Simulation summary

Calculations on the reaction Ru(chd)(CO)3* → Ru(CO)3* + chd* on Ru(10-15) precovered with 5.9 NH per nm² (1.69 nm² cell, chd: 1,3-cyclohexadiene) with optB88-vdW//rev-vdW-DF2 (remark: the same calculation in rev-vdW-DF2 missed its lab check on clean surfaces' barriers; the layer rearranges into a higher form than its reference, and a lower one may exist; an adsorbed state may be short-lived; the search may have missed a lower arrangement of the layer; DFT didn't follow the whole path) yield an activation barrier from the adsorbed reactant of 1.47 eV.

With RPBE//rev-vdW-DF2, we obtain for the reaction CH3OH* → CH3O* + H* on Rh(111) precovered with 11.9 O per nm² (1.01 nm² cell) an activation barrier from the adsorbed reactant of 1.61 eV, a reverse activation barrier from the separately adsorbed products of 0.32 eV, an energy of the transition state relative to the gas-phase reactant of 1.50 eV and an energy of the transition state less that on the clean surface, both relative to the gas of 0.59 eV.

Calculations on the reaction C6H6* → cyclo[CCHCHCHCHCH]* + H* on Si/Ti-terminated C54-TiSi2(131) (axes a < b < c) with optB88-vdW//rev-vdW-DF2 (remark: the same calculation in rev-vdW-DF2 missed its lab check) yield an activation barrier from the adsorbed reactant of 1.47 eV and an energy of the transition state relative to the gas-phase reactant of 0.05 eV.

With optB88-vdW//rev-vdW-DF2, we obtain for the reaction Ni(iPr-amd)2* → Ni(iPr-amd)* + iPr-amd* on Al/Ni-terminated NiAl(110) precovered with 4.9 C2H5 per nm² (1.64 nm² cell, iPr-amd: N,N'-diisopropylacetamidinate) (remark: the same calculation in rev-vdW-DF2 missed its lab check on clean surfaces' barriers; the barrier may be too high, as the path starts above the reactants' lowest state) an activation barrier from the adsorbed reactant of 3.10 eV and an energy of the transition state relative to the gas-phase reactant of 1.75 eV.

Calculations on the transfer of one hydrogen atom from CH$_{3}$OH* to the surface, leaving CH$_{3}$O*, on Ir(111) initially covered with 1.9 EtCp groups/nm² (lateral cell area: 1.61 nm²) with optB88-vdW//rev-vdW-DF2 (remark: the same calculation in rev-vdW-DF2 missed its lab check on clean surfaces' barriers) yield an activation barrier from the adsorbed reactant of 0.68 eV and a reverse activation barrier from the separately adsorbed products of 0.49 eV.

With RPBE//rev-vdW-DF2, we obtain for the reaction Hf(N(CH3)2)4(NH)* → Hf(HN(CH3)2)(N(CH3)2)3N* on Hf/N-terminated HfN(100) an activation barrier from the adsorbed reactant of 1.62 eV.

With optB88-vdW//rev-vdW-DF2, we obtain for SiH$_{3}$N(CH$_{3}$)$_{2}$(a) → SiH$_{2}$N(CH$_{3}$)$_{2}$(a) + H(a) on Si-terminated t-WSi$_{2}$(112) predosed to a coverage of 6.4 Br atoms/nm² (lateral cell area: 1.24 nm²) (remark: the same calculation in rev-vdW-DF2 missed its lab check on clean surfaces' barriers; the surface itself rearranges; the layer has a lower arrangement that the search missed; the layer rearranges into a higher form than its reference, and a lower one may exist; DFT didn't follow the whole path) an activation barrier from the adsorbed reactant of 1.20 eV.

With rev-vdW-DF2, we obtain for the reaction H2O* → OH* + H* on Mo(321) precovered with 7.2 Cl per nm² (1.11 nm² cell) (remark: this method missed its lab check on clean surfaces' barriers) an activation barrier from the adsorbed reactant of 0.29 eV, a reverse activation barrier from the separately adsorbed products of 1.60 eV and an energy of the transition state less that on the clean surface, both relative to the gas of 0.09 eV.

With rev-vdW-DF2, we obtain for hydrogen loss from adsorbed CH$_{2}$C(CH$_{2}$)N (CH$_{2}$C(CH$_{2}$)N* → CH$_{2}$C(CH)N* + H*) on the Ni/Si-terminated NiSi(010) slab with bulk axes b < a < c (remark: this method missed its lab check; the surface itself rearranges) an activation barrier from the adsorbed reactant of 1.20 eV.

Calculations on the reaction CH3C(CH2)CH3* → CH3C(CH2)CH2* + H* on Al/Cu-terminated η2-CuAl(001) (axes b < c < a) with r2SCAN+rVV10//rev-vdW-DF2 (remark: the same calculation in rev-vdW-DF2 missed its lab check) yield an activation barrier from the adsorbed reactant of 1.27 eV and an energy of the transition state relative to the gas-phase reactant of 0.17 eV.

With r2SCAN+rVV10//rev-vdW-DF2, we obtain for the reaction C2H2* → CHC* + H* on Sc/Si-terminated ScSi(010) (axes c < a < b) (remark: the same calculation in rev-vdW-DF2 missed its lab check) an activation barrier from the adsorbed reactant of 1.00 eV and an energy of the transition state relative to the gas-phase reactant of -1.21 eV.

Calculations on the reaction AlH2(iPr-amd)* → AlH(iPr-amd)* + H* on Al/Cu-terminated θ-CuAl2(101) (iPr-amd: N,N'-diisopropylacetamidinate) with RPBE//rev-vdW-DF2 (remark: the reactant is unbound in this method, so this means little) yield an activation barrier from the adsorbed reactant of 0.23 eV.

Calculations on the elementary step SiH$_{3}$CH$_{3}$* → CH$_{3}$* + SiH$_{3}$* over Co/Si-terminated CoSi(100) at an iPr-dad precoverage of 0.6 per nm² (1.56 nm² cell, iPr-dad: 1,4-diisopropyl-1,4-diazabutadiene) with rev-vdW-DF2 (remark: this method missed its lab check on clean surfaces' barriers; an adsorbed state may be short-lived; it may split as it lands; the barrier may be too high, as the path starts above the reactants' lowest state) yield an activation barrier from the adsorbed reactant of 1.22 eV.

With optB88-vdW//rev-vdW-DF2, we obtain for SiHI* → SiI* + H* on the Mo/Si-terminated (110) surface of tetragonal MoSi$_{2}$ (remark: the same calculation in rev-vdW-DF2 missed its lab check; only an estimate, as no saddle converged; further bonds break past the saddle) an activation barrier from the adsorbed reactant of 0.02 eV.

With RPBE//rev-vdW-DF2, we obtain for surface decomposition of SiHI* to SiH* + I* on the Si termination of Mo$_{5}$Si$_{3}$(110) an activation barrier from the adsorbed reactant of 0.37 eV.

With optB88-vdW//rev-vdW-DF2, we obtain for cyclo[CH$_{2}$CH$_{2}$CH$_{2}$CHCH](ads) → cyclo[CH$_{2}$CH$_{2}$CHCHCH](ads) + H(ads) on Si-terminated HfSi(210) (axis convention b < c < a) (remark: the same calculation in rev-vdW-DF2 missed its lab check) an activation barrier from the adsorbed reactant of 0.96 eV and an energy of the transition state relative to the gas-phase reactant of -0.05 eV.